- Cu₂LuLaO₄ [P-3m1]: PBEsol+DMFT largest screened d-shell local moment in the paramagnetic phase 0.011 Bohr magnetons, maximum equal-time d-shell moment 0.386 Bohr magnetons
- Mn₂CaCs₂Te₄ [C2/m]: PBEsol+DMFT (remark: not the ground state) largest screened d-shell local moment in the paramagnetic phase 4.808 Bohr magnetons, maximum equal-time d-shell moment 4.828 Bohr magnetons
- potassium manganese chloride (KMnCl₃) [Pm-3m], external pressure of 1 GPa: PBEsol+DMFT largest screened d-shell local moment in the paramagnetic phase 4.843 Bohr magnetons, maximum equal-time d-shell moment 4.859 Bohr magnetons
- LiNbO2 [P63/mmc]: PBEsol+DMFT largest screened d-shell local moment in the paramagnetic phase 0.000 Bohr magnetons, maximum equal-time d-shell moment 1.510 Bohr magnetons